DFT results

Crystal; Space group; System; Theory; Remark; Result
rhombohedral PrKTe2; #166; mobile electrons; HSE06; -; "Seebeck coefficient at 900 K (doping 1e+18 per cm³) -669 μV/K; Seebeck coefficient at 900 K (doping 1e+19 per cm³) -471 μV/K; Seebeck coefficient at 900 K (doping 1e+20 per cm³) -277 μV/K; Seebeck coefficient at 900 K (doping 1e+21 per cm³) -112 μV/K"
monoclinic YSiF7; #4; valence-band holes; HSE06 + spin-orbit coupling; The holes are so heavy that they may hop rather than move in bands, which the calculation assumes; "Seebeck coefficient at 900 K (doping 1e+18 per cm³) 963 μV/K; Seebeck coefficient at 900 K (doping 1e+19 per cm³) 765 μV/K; Seebeck coefficient at 900 K (doping 1e+20 per cm³) 567 μV/K; Seebeck coefficient at 900 K (doping 1e+21 per cm³) 370 μV/K"
monoclinic In2BaO4; #14; mobile electrons; r2SCAN + spin-orbit coupling; -; "Seebeck coefficient at 900 K (doping 1e+18 per cm³) -478 μV/K; Seebeck coefficient at 900 K (doping 1e+19 per cm³) -284 μV/K; Seebeck coefficient at 900 K (doping 1e+20 per cm³) -114 μV/K"
rhombohedral PbZrO3 (lead zirconate); #148; valence-band holes; HSE06 + spin-orbit coupling; -; "Seebeck coefficient at 900 K (doping 1e+18 per cm³) 639 μV/K; Seebeck coefficient at 900 K (doping 1e+19 per cm³) 441 μV/K; Seebeck coefficient at 900 K (doping 1e+20 per cm³) 250 μV/K; Seebeck coefficient at 900 K (doping 1e+21 per cm³) 95 μV/K"
Na3As-type sodium antimonide; -; valence-band holes; r2SCAN + spin-orbit coupling; The undoped crystal's own electrons and holes change the coefficient by 10 μV/K or more up to 10¹⁸ per cm³ at 900 K, and the second set's often at heavier doping and lower temperature too. Those values hang on the gap, and on giving electrons and holes the same relaxation time. r2SCAN usually makes a gap too narrow. HSE06 gives these bands a gap of 0.85 eV; "Seebeck coefficient at 900 K (doping 1e+18 per cm³) 442 μV/K; Seebeck coefficient at 900 K (doping 1e+19 per cm³) 508 μV/K; Seebeck coefficient at 900 K (doping 1e+20 per cm³) 319 μV/K; Seebeck coefficient at 900 K (doping 1e+21 per cm³) 154 μV/K"
tetragonal In2Te2S; #109; valence-band holes; HSE06 + spin-orbit coupling; -; "Seebeck coefficient at 900 K (doping 1e+18 per cm³) 691 μV/K; Seebeck coefficient at 900 K (doping 1e+19 per cm³) 493 μV/K; Seebeck coefficient at 900 K (doping 1e+20 per cm³) 301 μV/K; Seebeck coefficient at 900 K (doping 1e+21 per cm³) 120 μV/K"
tetragonal CsSbClF3; #121; mobile electrons; r2SCAN + spin-orbit coupling; -; "Seebeck coefficient at 900 K (doping 1e+18 per cm³) -751 μV/K; Seebeck coefficient at 900 K (doping 1e+19 per cm³) -553 μV/K; Seebeck coefficient at 900 K (doping 1e+20 per cm³) -354 μV/K; Seebeck coefficient at 900 K (doping 1e+21 per cm³) -153 μV/K"
SiSeS; C2/m; electrons; HSE06 + spin-orbit coupling; -; "Seebeck coefficient at 900 K (doping 1e+18 per cm³) -666 μV/K; Seebeck coefficient at 900 K (doping 1e+19 per cm³) -468 μV/K; Seebeck coefficient at 900 K (doping 1e+20 per cm³) -273 μV/K; Seebeck coefficient at 900 K (doping 1e+21 per cm³) -110 μV/K"
triclinic Hg2P2O7·2H2O; #2; mobile electrons; HSE06 + spin-orbit coupling; -; "Seebeck coefficient at 900 K (doping 1e+18 per cm³) -551 μV/K; Seebeck coefficient at 900 K (doping 1e+19 per cm³) -354 μV/K; Seebeck coefficient at 900 K (doping 1e+20 per cm³) -170 μV/K"
monoclinic Au2K2P2Se6; #12; mobile electrons; HSE06 + spin-orbit coupling; -; "Seebeck coefficient at 900 K (doping 1e+18 per cm³) -587 μV/K; Seebeck coefficient at 900 K (doping 1e+19 per cm³) -390 μV/K; Seebeck coefficient at 900 K (doping 1e+20 per cm³) -205 μV/K; Seebeck coefficient at 900 K (doping 1e+21 per cm³) -69 μV/K"
TlTbSe2; R-3m; holes; r2SCAN + spin-orbit coupling; -; "Seebeck coefficient at 900 K (doping 1e+18 per cm³) 487 μV/K; Seebeck coefficient at 900 K (doping 1e+19 per cm³) 293 μV/K; Seebeck coefficient at 900 K (doping 1e+20 per cm³) 127 μV/K"
tetragonal Al4GaAgS8; #111; mobile electrons; HSE06 + spin-orbit coupling; -; "Seebeck coefficient at 900 K (doping 1e+18 per cm³) -683 μV/K; Seebeck coefficient at 900 K (doping 1e+19 per cm³) -486 μV/K; Seebeck coefficient at 900 K (doping 1e+20 per cm³) -299 μV/K; Seebeck coefficient at 900 K (doping 1e+21 per cm³) -141 μV/K"
beta-tantalum oxynitride; #14; mobile electrons; r2SCAN + spin-orbit coupling; -; "Seebeck coefficient at 900 K (doping 1e+18 per cm³) -681 μV/K; Seebeck coefficient at 900 K (doping 1e+19 per cm³) -484 μV/K; Seebeck coefficient at 900 K (doping 1e+20 per cm³) -294 μV/K; Seebeck coefficient at 900 K (doping 1e+21 per cm³) -150 μV/K"
rhombohedral ScMg2BiO6; #146; valence-band holes; HSE06 + spin-orbit coupling; -; "Seebeck coefficient at 900 K (doping 1e+18 per cm³) 894 μV/K; Seebeck coefficient at 900 K (doping 1e+19 per cm³) 696 μV/K; Seebeck coefficient at 900 K (doping 1e+20 per cm³) 497 μV/K; Seebeck coefficient at 900 K (doping 1e+21 per cm³) 299 μV/K"
HgBeS2; I-42d; holes; HSE06 + spin-orbit coupling; -; "Seebeck coefficient at 900 K (doping 1e+18 per cm³) 755 μV/K; Seebeck coefficient at 900 K (doping 1e+19 per cm³) 557 μV/K; Seebeck coefficient at 900 K (doping 1e+20 per cm³) 362 μV/K; Seebeck coefficient at 900 K (doping 1e+21 per cm³) 180 μV/K"
monoclinic MgNa2GeO4; #7; valence-band holes; r2SCAN + spin-orbit coupling; The holes are so heavy that they may hop rather than move in bands, which the calculation assumes; "Seebeck coefficient at 900 K (doping 1e+18 per cm³) 886 μV/K; Seebeck coefficient at 900 K (doping 1e+19 per cm³) 688 μV/K; Seebeck coefficient at 900 K (doping 1e+20 per cm³) 489 μV/K; Seebeck coefficient at 900 K (doping 1e+21 per cm³) 292 μV/K"